Within r²SCAN, ordered Mg₀.₂Zn₀.₈S [R3m] is found to have a hole mass (harmonic mean over directions) of 0.499 m_e.
Within r²SCAN, Al₂ScB₂N₅ [Imm2] is found to have a hole mass (harmonic mean over directions) of 1.759 m_e.
Within r2SCAN+rVV10, MgAuCsTe₂ [Cmme] (remark: doubtful) is found to have a hole mass (harmonic mean over directions) of 0.644 m_e.
Within PBEsol, KSbTe₂ [R3m] is found to have a hole mass (harmonic mean over directions) of 0.786 m_e, a shear modulus (Hill average) of 15.16 GPa, a Young's modulus (Hill average) of 38.63 GPa, an elastic constant C11 of 49.04 GPa and an elastic constant C12 of 18.83 GPa.